1. MgGeN2 (magnesium germanium nitride) (I-42d), (110)-oriented surface, d_slab = 6.6 Å: PET-OMAD-S (machine-learned potential) E_surf 1.82 J m-2
2. ZrTi4(101) surface (I4/m), d_slab = 10.5 Å: DFT-r2SCAN E_surf 2.04 J m-2
3. Hf2NiZnN (P4/nmm), (100) surface, 13.6 Å film: DFT-HSE06 (remark: doubtful: it includes the strain energy of another functional's geometry) E_surf 1.58 J m-2
4. Pb4SnS5 (I4/m), (100) surface, 18.6 Å film: DFT-HSE06 (remark: doubtful: the cells may differ in a second way, such as a distortion that only some of them made, so their differences needn't come from the stated change) E_surf 0.18 J m-2